Calculated properties

The neutral v_Ge defect (site 8 of 10) in monoclinic Ge10SiC (#8) (36-atom cell) was studied in HISS, where its density of electronic states g(E) within roughly 0.4 eV on either side of the Fermi level equals 0.119 states/eV per atom. Within PBEsol, a neutral Ru-on-Ti antisite in Ti3Ru2Sn3 (P-62m) (24-atom cell) is found to have a density of electronic states g(E) within roughly 0.4 eV on either side of the Fermi level of 0.651 states/eV per atom. HfSc2Pt2Ag3 (Amm2) was studied in r²SCAN, where its density of electronic states g(E) within roughly 0.4 eV on either side of the Fermi level equals 0.541 states/eV per atom, its arithmetic mean of the Voigt and Reuss shear moduli equals 48.49 GPa, its isotropic Young's modulus in the Voigt–Reuss–Hill (VRH) scheme equals 127.7 GPa, its enthalpy of mixing ΔH_mix from the P-62m end members Sc3Pt2Ag3 and Hf3Pt2Ag3 equals -5.051 meV atom⁻¹, its Hill-averaged Poisson ratio equals 0.317 and its polycrystalline longitudinal sound velocity equals 4.091 km s⁻¹. Within LDA, ThSi2-type YSi2 (#141) is found to have a density of electronic states g(E) within roughly 0.4 eV on either side of the Fermi level of 0.455 states/eV per atom. Within HSE06, monoclinic Au-Zn compound AuZn5 (#11) is found to have a density of electronic states g(E) within roughly 0.4 eV on either side of the Fermi level of 0.215 states/eV per atom. Within r²SCAN, ScHfPt4Al2 (P-6m2) is found to have a density of electronic states g(E) within roughly 0.4 eV on either side of the Fermi level of 0.461 states/eV per atom. tetragonal Pt-Au compound Pt4Au5 (#139) was studied in rev-vdW-DF2, where its density of electronic states g(E) within roughly 0.4 eV on either side of the Fermi level equals 0.815 states/eV per atom. A neutral Ru-on-Pt antisite in HfRuPtSi2 (I-4m2) (45-atom cell) was studied in PBEsol, where its density of electronic states g(E) within roughly 0.4 eV on either side of the Fermi level equals 0.380 states/eV per atom. The La_Hf defect (15-fold site) in trigonal hafnium silicide (Hf5Si3) (#162) (1 in 30) was studied in vdW-DF3-opt2, where its density of electronic states g(E) within roughly 0.4 eV on either side of the Fermi level equals 0.512 states/eV per atom. Within SCAN+rVV10, cubic palladium bismuth arsenide (PdBiAs) (#198) is found to have a density of electronic states g(E) within roughly 0.4 eV on either side of the Fermi level of 0.380 states/eV per atom. A neutral B vacancy (site 3 of 3) in GaBPSb (Cm) (24-atom cell) was studied in r²SCAN, where its density of electronic states g(E) within roughly 0.4 eV on either side of the Fermi level equals 0.144 states/eV per atom. Within TPSS, Nb substituting for Ta in Ta2WMoP4 (P-6m2) (1 in 8) is found to have a density of electronic states g(E) within roughly 0.4 eV on either side of the Fermi level of 0.421 states/eV per atom. The neutral Au_i defect in tetragonal yttrium gold silicide (YAu2Si2) (#139) (25-atom cell) was studied in HSE12s, where its density of electronic states g(E) within roughly 0.4 eV on either side of the Fermi level equals 0.215 states/eV per atom. Within r²SCAN, the neutral v_Al defect in tetragonal Ca-Mg-Al compound Ca5Mg4Al (#123) (40-atom cell) is found to have a density of electronic states g(E) within roughly 0.4 eV on either side of the Fermi level of 0.741 states/eV per atom. The neutral In_Al defect (next to 10 Al and 2 In) in tetragonal In-Al compound InAl8 (#139) (27-atom cell) was studied in r2SCAN+SOC (remark: doubtful), where its density of electronic states g(E) within roughly 0.4 eV on either side of the Fermi level equals 0.418 states/eV per atom. The Fe_Co defect (8-fold site) in hexagonal cobalt silicide (Co5Si3) (#193) (1 in 20) was studied in r²SCAN (remark: doubtful: the cells may be in different spin or electronic states, so their differences needn't come from the stated change), where its density of electronic states g(E) within roughly 0.4 eV on either side of the Fermi level equals 0.522 states/eV per atom, its spin polarization near the Fermi level equals -45.76 %, its total magnetization of the cell equals 20.33 μB and its highest spin moment of any atom equals 1.663 μB.